Calculated properties

Hf2Ni2Sn (space group P4/mbm) by r2SCAN (remark: not checked against measurements; the phonons aren't converged; the lattice has imaginary phonons at 295 K in one or more functionals) => (ρ₀λ)_a, constant mean free path 39.1 ×10⁻¹⁶ Ω m², resistivity–mean free path product for transport along c, constant-λ approximation 8.01 ×10⁻¹⁶ Ω m², product of bulk resistivity and electron mean free path, averaged over current directions, with constant mean free path 17.0 ×10⁻¹⁶ Ω m²